Formula  Space group  Functional  Shortest Co–Se distance [angstrom]  Shortest Hf–Se distance [angstrom]  Shortest K–Se distance [angstrom]
KCoHfSe3  P21/m  r2SCAN meta-GGA  2.42  2.61  3.26